Calculated properties

4H-silicon carbide (P6_3mc), point defect B_C (site 2 of 2), 1/16 substitution | DFT (r2SCAN) (remark: doubtful: it includes the strain energy of another functional's geometry) | substitution energy 2.39 eV
TaSiC2 (P63mc), In substituting for Ta, 1 in 8 | DFT (PBEsol) (remark: doubtful: it includes the strain energy of another functional's geometry) | substitution energy 1.61 eV
Ni2Ir3RuSi3 (P3m1), point defect Ag_Ir (next to 3 Ni, 1 Ru and 6 Si), 1/12 substitution | PET-OMAD-S (machine-learned potential) | substitution energy 1.60 eV
Al2GaIn2P5 (Cm), point defect S_P (site 3 of 5), 1/15 substitution | PBEsol+D3 (remark: doubtful: it includes the strain energy of another functional's geometry) | substitution energy 0.20 eV
delafossite YCuO2 (R-3m), Zn substituting for Cu, 1 in 7 | DFT (PBEsol) | substitution energy 0.85 eV
double perovskite Ba2ScNbO6 (Fm-3m), Sr substituting for Sc, 1 in 4 | vdW-DF (remark: doubtful: it includes the strain energy of another functional's geometry) | substitution energy 5.29 eV
TaTiC2 (P4/mmm), point defect Zr_Ta, 1/8 substitution | PET-OMAD-S (machine-learned potential) | substitution energy -0.13 eV
LiMg7 (P-6m2), Ag substituting for Mg (site 1 of 4), 1 in 28 | PET-OMat-S (machine-learned potential) | substitution energy -0.31 eV
Zn2BVAs4 (I-4), point defect Ge_B, 1/4 substitution | DFT (PBEsol) | substitution energy -0.75 eV
AgSbSeTe (P3m1), Cl substituting for Se, under -2% of biaxial strain in the (0001) plane, 1 in 9 | DFT (PBE) (remark: doubtful) | substitution energy -0.32 eV
Cu2LaGe2 (I4/mmm), point defect Al_Ge, 1/10 substitution | PET-MAD-S 1.6 (machine-learned potential) | substitution energy 0.40 eV
wurtzite InN (P63mc), Si substituting for N, 1 in 18 | DFT (r2SCAN) | substitution energy 3.44 eV
AlGa3O6 (Cm), point defect Sn_Ga (site 3 of 3), 1/9 substitution | DFT (r2SCAN) (remark: doubtful: it includes the strain energy of another functional's geometry) | substitution energy 3.49 eV
cubic strontium disilicide, point defect Ga_Si, 1/16 substitution | DFT (r2SCAN) (remark: doubtful) | substitution energy -0.32 eV
LuBi2O4Cl (P4/mmm), Br substituting for Cl, 1 in 4 | SevenNet-0 (machine-learned potential) | substitution energy 0.33 eV
Ge2SiN4 (I-42d), Ga substituting for Ge, 1 in 8 | DFT (LDA) (remark: doubtful: it includes the strain energy of another functional's geometry) | substitution energy 0.87 eV